Simulation summary

DD-r²SCANH run on Cs2Zn3S4 [Ibam], neutral Zn vacancy (site 1 of 2), 36-atom cell finished: computed largest energy gap near the Fermi level = 3.420 eV, net spin magnetisation per cell = 2 μ_B, maximum spin magnetic moment on a single atom = 0.390 μ_B
r²SCAN run on Rb-In-Ga compound Rb4InGa5 [#44] finished: volume = 30.9 Å³/atom
r²SCAN run on As4BGa2In (010) [#8], film thickness 7.8 Å finished: CBM depth below vacuum = 4.12 eV
optB88-vdW run on Pd-Cu compound Pd3Cu2 [#123] finished: mean density of states in a window of roughly ±0.2 eV centred on E_F = 0.934 states/eV per atom
r²SCAN run on Ba-La-Pd-Sn compound Ba2LaPd4Sn3 [#21], Sr atom occupying a Ba lattice site (SrBa), site fraction 1/6 finished: energy of substitution = 0.04 eV
BEEF-vdW run on CdCl2OPb (010) [#14], film thickness 12.0 Å finished: computed VBM–CBM gap = 3.51 eV
r²SCAN run on Mg-W-Pd compound MgWPd6 [#123], neutral vacancy on the Pd sublattice (VPd) (next to 2 Mg, 8 Pd and 2 W), 32-atom simulation cell finished: mean density of states in a window of roughly ±0.4 eV centred on E_F = 0.442 states/eV per atom
LDA run on Ti-Pd-Ni-Al compound TiPdNiAl [#216], neutral vacancy on the Ni sublattice (VNi), 32-atom supercell, referenced to the pure elements (remark: doubtful: it includes the strain energy of another functional's geometry) finished: formation energy = 1.37 eV
GGA-PBEsol run on In7La4Li2MgPt2 [#1] finished: volume = 23.3 Å³/atom
r²SCAN run on KRbPt2F12 [R-3m] finished: mean density of states in a window of roughly ±0.4 eV centred on E_F = 0.923 states/eV per atom, energy of mixing ΔE_mix (reference states: RbPtF6 and KPtF6, both in space group R-3m) = 0.701 meV per atom
MS1 run on tetragonal perovskite Cl3CsSr (100), film thickness 3.9 Å finished: surface formation energy = 0.25 J/m2
SG4 run on Sr-Ca-Zn compound SrCa2Zn9 [#12], Hg atom occupying a Zn lattice site (HgZn) (site 3 of 3), site fraction 1/27 finished: mean density of states in a window of roughly ±0.4 eV centred on E_F = 0.428 states/eV per atom
AM05 run on CGe3Sn2 [#8], neutral vacancy on the C sublattice (VC), 30-atom simulation cell finished: mean density of states in a window of roughly ±0.4 eV centred on E_F = 0.262 states/eV per atom
r²SCAN run on mercury zinc telluride (HgZn4Te5) [#160], (11-20) surface plane, film thickness 8.7 Å finished: surface formation energy = 0.25 J/m2
r²SCAN+SOC run on Y-Pt-In compound Y2Pt2In [#127], (100) surface plane, film thickness 7.7 Å finished: computed VBM–CBM gap = 0.00 eV
GGA-PBEsol run on La-Sc-Ag compound La2ScAg [#99] finished: θ_D from the mean sound velocity = 202.5 K
TM run on Ir-Rh compound Ir7Rh [#225] finished: mean density of states in a window of roughly ±0.4 eV centred on E_F = 1.002 states/eV per atom
PET-OMAD-S (machine-learned potential) run on Cd2SSe2TeZn2 [#38] finished: formation energy per atom = -0.55 eV atom⁻¹
r²SCAN+rVV10 run on V2Pt9Au [P4/mmm], Ni substituting for Pt (site 4 of 4), 1 in 18 finished: maximum spin magnetic moment on a single atom = 1.365 μ_B
optB88-vdW run on calcium hafnium vanadium oxide (CaHfV2O8) [#119], neutral vacancy on the vanadium sublattice (v(V)) (site 1 of 2), 36-atom simulation cell finished: net spin magnetisation per cell = 3 μ_B, maximum spin magnetic moment on a single atom = 0.901 μ_B
MS-PBEl run on AlCTi2 MAX phase [#194], Sc atom occupying a Ti lattice site (ScTi), Sc doping level: 25% finished: mean density of states in a window of roughly ±0.4 eV centred on E_F = 0.448 states/eV per atom
LDA run on H2LiN [#15], ultrathin sheet, 2-layer finished: CBM depth below vacuum = 1.90 eV
PET-MAD-S 1.6+D3(BJ) (machine-learned potential) run on Hg2SeTe (100) [#115], film thickness 20.2 Å finished: surface formation energy = 0.30 J/m2
SevenNet-0 (machine-learned potential) run on Ge3Si3Sn4 [#44] finished: shear modulus (VRH average) = 14.33 GPa, Hill Young's modulus E_H = 39.26 GPa, Poisson's ratio ν_H in the Hill approximation = 0.370, empirical-model Hv = 2.164 GPa
HSE12 run on W-Ru compound WRu3 [#139], (100) surface plane, film thickness 9.5 Å finished: work function φ = 4.66 eV
rVV10 run on PdSnSe4 [P2/m], sheet, 1 layer finished: cleaving energy = 0.53 J/m2
r²SCAN run on MnCr2TeO8 [Cmmm], neutral Te-on-Cr antisite, 24-atom cell (remark: not the ground state) finished: mean density of states in a window of roughly ±0.4 eV centred on E_F = 0.185 states/eV per atom, spin polarization P close to the Fermi level = 37.07 %, net spin magnetisation per cell = 13.1 μ_B, maximum spin magnetic moment on a single atom = 2.701 μ_B
HSE06 run on chalcopyrite AgAlSe2 [I-42d], Pd substituting for Ag, 1 in 10 finished: lattice parameter along the a axis = 6.019 Å, cell parameter along the c axis = 10.88 Å, mean distance between the dopant and its 4 nearest neighbours = 2.580 Å, volumetric strain based on volume per atom = -0.673 %
SevenNet-l3i5 (machine-learned potential) run on GeNi2Si [#11] finished: shear modulus (VRH average) = 45.78 GPa, Hill Young's modulus E_H = 125.6 GPa, Poisson's ratio ν_H in the Hill approximation = 0.371, polycrystalline longitudinal sound velocity = 5.636 km/s, transverse sound velocity v_t of the polycrystalline aggregate = 2.550 km/s, θ_D from the mean sound velocity = 365.4 K
GGA-PBEsol run on palladium copper arsenide (Pd5CuAs) [#123], neutral Cu-on-Pd antisite (CuPd) (12-fold site), 28-atom simulation cell finished: mean density of states in a window of roughly ±0.4 eV centred on E_F = 0.566 states/eV per atom
HSE06 run on hafnium titanium molybdenum nitride (Hf2TiMo3N6) [#1], neutral vacancy on the Hf sublattice (VHf) (site 1 of 2), 36-atom simulation cell finished: mean density of states in a window of roughly ±0.4 eV centred on E_F = 0.230 states/eV per atom
r²SCAN run on tantalum niobium oxide (Ta2NbO6) [#136], (101) surface plane, film thickness 8.6 Å finished: CBM depth below vacuum = 4.62 eV